Calculated properties

triclinic Sn₂Hg₃Ag₄Se₉ (P1, triclinic) / DD-r²SCANH with spin-orbit coupling / excess of the least direct gap over the band gap by DD-r2SCANH 0.00 eV
monoclinic Ga₂Ge₂O₇ (P2₁/c, monoclinic) / DD-r²SCANH with spin-orbit coupling / excess of the least direct gap over the band gap by DD-r2SCANH 0.00 eV
orthorhombic PbLiRbO₃ (Cmcm, orthorhombic) / DD-r²SCANH with spin-orbit coupling / excess of the least direct gap over the band gap by DD-r2SCANH 0.00 eV
hexagonal CuHo₃GeS₇ (P6₃, hexagonal) / DD-r²SCANH (remark: 4f levels left out) / excess of the least direct gap over the band gap by DD-r2SCANH 0.00 eV
orthorhombic Sn₃KAs₃ (Pnma, orthorhombic) / DD-r²SCANH with spin-orbit coupling / excess of the least direct gap over the band gap by DD-r2SCANH 0.22 eV
Au2SnSeS2 (Cmc21) / DD-r²SCANH with spin-orbit coupling / excess of the least direct gap over the band gap by DD-r2SCANH 0.05 eV
monoclinic AgNa₅O₄ (C2/m, monoclinic) / DD-r²SCANH with spin-orbit coupling / excess of the least direct gap over the band gap by DD-r2SCANH 0.08 eV
monoclinic MgCu₂SiSeS₃ (Cm, monoclinic) / DD-r²SCANH with spin-orbit coupling / excess of the least direct gap over the band gap by DD-r2SCANH 0.00 eV
monoclinic magnesium wolframate / DD-r²SCANH with spin-orbit coupling / excess of the least direct gap over the band gap by DD-r2SCANH 0.07 eV
BaIn4Se7 (Pmn21) / DD-r²SCANH with spin-orbit coupling / excess of the least direct gap over the band gap by DD-r2SCANH 0.00 eV
tetragonal selenium(II) iodide (P4₂/mnm, tetragonal) / DD-r²SCANH with spin-orbit coupling / excess of the least direct gap over the band gap by DD-r2SCANH 0.21 eV
monoclinic Ga₄Y₂Ba₆O₁₅ (P2/c, monoclinic) / DD-r²SCANH with spin-orbit coupling / excess of the least direct gap over the band gap by DD-r2SCANH 0.00 eV
monoclinic Al₂Si₂O₇ (C2/c, monoclinic) / DD-r²SCANH / excess of the least direct gap over the band gap by DD-r2SCANH 0.00 eV
Tl2BaTe2 (R-3m) / DD-r²SCANH with spin-orbit coupling / excess of the least direct gap over the band gap by DD-r2SCANH 0.00 eV